DFT results

formula	symmetry	method	result
triclinic CuNiSe₂	P-1	r2SCAN	magnetic moment 0.00 μB/atom
tetragonal Ca₂Pd₄P₃	I-4m2	r2SCAN	shear modulus 37.6 GPa; Young's modulus 101 GPa; Poisson ratio 0.35; density 6.17 g/cm³; hydrostatic bulk modulus 114 GPa; universal anisotropy index 0.19